First-principles data

formula  symmetry  functional  result
monoclinic K7AuC58  P2/m  DFT-r2SCAN  formation energy -0.02 eV/atom
tetragonal ordered Cs0.5Li0.5Cl  P4/nmm  r2SCAN+rVV10  share of the other modes' expansion at 300 K that stiffening modes cancel, by r2SCAN 4 %